Q: What does HSE06 give for a silicon monovacancy in 4H-silicon carbide (4H polytype, charge -3, spin 1/2, on the quasi-cubic site of Si, about Cs symmetry, nucleus: C with 4 Si at 1.87 to 1.91 Å, 3.15 Å from the atom with the most spin) (remark: rough, as it's sensitive to the k-mesh)?
A: The A(¹³C) principal value (smallest in magnitude) is 0.31 MHz, the ¹³C hyperfine principal value A2 (intermediate in magnitude) is -6.27 MHz, the A(¹³C) principal value (largest in magnitude) is -7.02 MHz and the part of the ¹³C hyperfine constant a_iso due to core-electron spin polarization is -2.71 MHz.

Task: estimate the HSE06 result for O on C's site in C [Fd-3m] (charge +1, spin 1/2, about C3v symmetry, nucleus: C with 3 C at 1.48 Å, with the most spin).
Answer: A(¹³C) principal value (smallest in magnitude) 68.4 MHz, ¹³C hyperfine principal value A2 (intermediate in magnitude) 68.4 MHz, A(¹³C) principal value (largest in magnitude) 305 MHz and part of the ¹³C hyperfine constant a_iso due to core-electron spin polarization -94.3 MHz